DFT results

Al2Ba3N4 in No. 52, temperature: 300 | Boltzmann equation in the hybrid HSE06 | orientationally averaged κph at room temperature from the BTE with HSE06 force constants: 2.91 W/m·K | HSE06-BTE phonon thermal conductivity at room temperature, minimised over all directions: 1.59 W/m·K | HSE06 Boltzmann-transport lattice thermal conductivity anisotropy (highest/lowest direction) at room temperature: 3.44 | mean relative phonon linewidth at room temperature (BTE, HSE06): 2.06 % | coherence fraction κC/κL at room temperature (HSE06, BTE): 16.32 %